First-principles data

LAK on r²SCAN geometries gives a Zn atom (bonded to 4 O; 3.96 Å from the defect) at an O vacancy holding one H (charge +1; as H on metal; the missing O was bonded to 2 In and 1 Ga; nearest metals In at 2.0 Å, Ga at 2.0 Å, In at 2.1 Å, Ga at 3.0 Å and In at 3.5 Å) in low-density amorphous structure of InGaZnO<sub>4</sub> at 5.24 grams per cubic centimetre (remark: such values missed their lab check; a learned potential made the glass) a quadrupole coupling C_Q of ⁶⁷Zn of 29.7 MHz.